Hf$_{2}$TiPt$_{9}$ (P4/mmm), neutral titanium on the hafnium site (Ti$_\text{Hf}$), 24-atom cell; TM; density of states N(E) averaged over approximately E$_{F}$ ± 0.4 eV 0.507 states/eV per atom
Zr$_{2}$Ti$_{4}$CrN$_{7}$ (I4/mmm), vanadium atom occupying a titanium lattice site (site 2 of 2), 25% V; optB88-vdW (remark: not the ground state); density of states N(E) averaged over approximately E$_{F}$ ± 0.4 eV 0.497 states/eV per atom; electron spin polarization in an energy window around E$_{F}$ 5.67 %; total spin moment per cell 2.691 Bohr magnetons; largest local spin magnetic moment μ$_{spin}$ 2.223 Bohr magnetons
cubic barium ruthenium tin oxide Ba2RuSnO6 (Fm-3m), neutral vacant O site, 30-atom cell; DFT (PBEsol); density of states N(E) averaged over approximately E$_{F}$ ± 0.4 eV 0.380 states/eV per atom; electron spin polarization in an energy window around E$_{F}$ -66.61 %; total spin moment per cell 6.536 Bohr magnetons; largest local spin magnetic moment μ$_{spin}$ 1.306 Bohr magnetons
Mo3Zn (Pm-3n), W substituting for Mo, 1 in 24; HSE06 hybrid DFT; density of states N(E) averaged over approximately E$_{F}$ ± 0.4 eV 0.515 states/eV per atom